DFT results

We ran DD-RSH-CAM on Pd_Al in ordered Ga0.875Al0.125As (#216) (alloy with ordered site occupancies) and found that its 300 K emission peak width (FWHM) for capture of a CBM electron by the 0 charge state is 0.18 eV.